Simulation summary

Compound, Symmetry, Case, Theory, Remark, Substitution energy [eV]
Zr2TaMoC4, "P1, no. 1", "substitutional Nb on the Ta site (Nb(Ta)), 1-in-4 replacement", MS0, doubtful: it includes the strain energy of another functional's geometry, -0.04
Mg4Ag2Cu, "R-3m, no. 166", "substitutional Ca on the Mg site (Ca(Mg)) (11-fold site), 1-in-16 replacement", r2SCAN, -, 0.08
Cu2HgSiSTe3, "Cm, no. 8", "substitutional Bi on the Hg site (Bi(Hg)), 1-in-4 replacement", HSE06, doubtful: it includes the strain energy of another functional's geometry, 1.21
YInSe2, "R-3m, no. 166", "substitutional Ba on the Y site (Ba(Y)), 1-in-7 replacement", PBEsol, -, 1.02
NbPt12Zn3, "P4/mmm, no. 123", "substitutional Ag on the Pt site (Ag(Pt)) (site 1 of 5), 1-in-24 replacement", N12, doubtful: it includes the strain energy of another functional's geometry, 1.31
Nb5Cu4Si4, "I4/m, no. 87", "substitutional Pb on the Si site (Pb(Si)), 1-in-12 replacement", r²SCAN+SOC, doubtful: it includes the strain energy of another functional's geometry, 3.27
Zn5SSe2Te2, I-4m2, "Au substituting for Zn (next to 4 Te), 1 in 15", r2SCAN, -, 1.63
CsLaTe2, R3m, "Bi substituting for Te (site 1 of 2), 1 in 14", PET-OMat-S (machine-learned potential), -, 2.60